Calculated properties

DFT-r2SCAN gives Sc2Au4ZnSn in R-3m, no. 166 a number of 5s electrons per tin atom in filled states of 1.6, an occupied Sn 5s band center relative to the Fermi level of -7.86 eV, a number of 5p electrons per tin atom in filled states of 3.3 and an occupied Sn 5p band center relative to the Fermi level of -3.58 eV.

DFT-r2SCAN predicts that HfSnF6 in C2/m, no. 12 has a number of 5d electrons per hafnium atom in filled states of 1.4, a mean energy of the filled hafnium 5d states measured from the valence band edge of -4.77 eV, a number of 5s electrons per tin atom in filled states of 1.9, a mean energy of the filled tin 5s states measured from the valence band edge of -2.78 eV, a number of 5p electrons per tin atom in filled states of 0.6 and a mean energy of the filled tin 5p states measured from the valence band edge of -4.94 eV.